Calculated properties

| crystal | symmetry | case | method | result |
|---|---|---|---|---|
| cubic copper(I) tetrathiophosphate (Cu3PS4) | P-43m | - | r2SCAN meta-GGA | theoretical density 4.23 g/cm³; energy relative to competing phases 40 meV atom⁻¹; cohesive energy per atom 3.69 eV per atom |
| monoclinic BiSF | P21/m | - | r2SCAN+rVV10 | average volume per atom 18 Å3/atom |
| trigonal ZrSi2N4 | P-3m1 | - | r2SCAN+rVV10 | magnetic moment per atom 0.0 μ_B/atom |
| Li3MgH5 | P4/mbm | - | r2SCAN meta-GGA | average volume per atom 10 Å3/atom |
| tetragonal ZrSnTe | P4/nmm | face: (0 0 1) | r2SCAN, with faces that a learned potential relaxed and DFT didn't | nanoparticle formation energy ΔEf at a size of 5 nm, using slab models relaxed only with a machine-learned interatomic potential -0.601 eV per atom |
| orthorhombic ZnTaF7 | Imma | - | HSE06 hybrid DFT | calculated minimum direct band gap 6.80 eV |
| monoclinic ThTe2I2 | C2/m | - | r2SCAN+rVV10 | magnetic moment per atom 0.0 μ_B/atom |
| tetragonal AcIrInSn2 | P4/nmm | - | r2SCAN meta-GGA | magnetic moment per atom 0.0 μ_B/atom |